- Ba$_3$SnTi$_2$O$_9$ in Cmm2: rVV10 formation energy -3.03 eV atom⁻¹
- Fe4SnSi3 in R3: MACE-MPA-0 (machine-learned potential) formation energy -0.22 eV atom⁻¹
- AlB2P3 in Cmcm: PET-MAD-S 1.6 (machine-learned potential) (remark: doubtful: it includes the strain energy of another functional's geometry) formation energy 0.05 eV atom⁻¹
- Zr$_4$MgAlC$_2$ in P$\bar{6}$m2: DFT-PBE formation energy -0.61 eV atom⁻¹
- Ga$_4$PAs$_2$Sb in Pmm2: PET-OMAD-S (machine-learned potential) formation energy -0.27 eV atom⁻¹
- W2ZrN3 in Immm: DFT-PBE (remark: doubtful: it includes the strain energy of another functional's geometry) formation energy -0.60 eV atom⁻¹
- SiGe in R-3m: DFT-PBE formation energy 0.03 eV atom⁻¹
- BaPbTi$_2$O$_6$ in Pmm2: DFT-r2SCAN (remark: doubtful: it includes the strain energy of another functional's geometry) formation energy -2.99 eV atom⁻¹
- VSnS4 in Imma: MACE-MPA-0 (machine-learned potential) formation energy -0.56 eV atom⁻¹
- Cu$_2$Te in Cmcm: DFT-PBE formation energy 0.10 eV atom⁻¹ [experiment: Cu2Te (phase not stated): formation enthalpy -41.8 kJ/mol (298.15 K)]
- FeNiAl$_{12}$ in Amm2: DFT-PBE formation energy -0.17 eV atom⁻¹
- BiGaPAs in Pmm2: PBE+D3(BJ) formation energy 0.12 eV atom⁻¹
- LiBiZr$_2$O$_6$ in C2/m: DFT-PBE (remark: doubtful: it includes the strain energy of another functional's geometry) formation energy -2.47 eV atom⁻¹
- InAl$_2$BN$_4$ in P3m1: DFT (LDA) (remark: doubtful: it includes the strain energy of another functional's geometry) formation energy -0.21 eV atom⁻¹
- WSiC2 in P3m1: PET-MAD-S 1.6 (machine-learned potential) formation energy 0.25 eV atom⁻¹
- SnGeSSe$_3$ in P3m1: r2SCAN+D3(BJ) formation energy -0.32 eV atom⁻¹
- V$_2$TaNbSe$_8$ in C2/m: optB88-vdW formation energy -0.67 eV atom⁻¹
- In$_3$Al$_2$GaN$_3$As$_3$ in Cm: PET-MAD-S 1.6 (machine-learned potential) formation energy -0.35 eV atom⁻¹
- Co$_5$Mo$_3$ in R32: PET-OMat-S (machine-learned potential) formation energy 0.13 eV atom⁻¹
- KFeS$_2$ in C2/c: DFT-PBEsol formation energy -0.85 eV atom⁻¹
- Cs$_2$PdAuF$_6$ in Fm$\bar{3}$m: DFT-PBE formation energy -1.76 eV atom⁻¹
- Pb$_2$ZrTiO$_6$ in R3m: LAK (remark: doubtful: it includes the strain energy of another functional's geometry) formation energy -2.74 eV atom⁻¹
- HfMoN2 in P-6m2: DFT-PBE (remark: doubtful: it includes the strain energy of another functional's geometry) formation energy -0.99 eV atom⁻¹
- In$_2$AlAs$_3$ in I$\bar{4}$m2: DFT (LDA) (remark: doubtful: it includes the strain energy of another functional's geometry) formation energy -0.28 eV atom⁻¹
- Sc2InGaS6 in P-6m2: DFT-PBEsol formation energy -1.13 eV atom⁻¹
- Ti$_3$NbAl$_2$C$_2$ in P$\bar{3}$m1, P$\bar{3}$m1-type order, 17% pairs of dissimilar atoms: DFT (LDA) formation energy -0.74 eV atom⁻¹
- SnGeSi$_2$S$_8$ in Imm2: SevenNet-l3i5 (machine-learned potential) formation energy -0.19 eV atom⁻¹
- AlB3N2P2 in P-6m2: PET-OMat-S (machine-learned potential) (remark: doubtful: it includes the strain energy of another functional's geometry) formation energy -0.09 eV atom⁻¹
- InScZnO$_4$ in R3m: MACE-MPA-0 (machine-learned potential) formation energy -2.33 eV atom⁻¹
- Li6CSe in P-6m2: DFT-PBE formation energy -0.26 eV atom⁻¹
- InAl$_2$Sb$_2$As in Imm2: DFT-r2SCAN formation energy -0.34 eV atom⁻¹
- Li$_2$Fe$_3$NbO$_8$ in R$\bar{3}$m: revPBE (remark: not the ground state; doubtful: it includes the strain energy of another functional's geometry) formation energy -1.71 eV atom⁻¹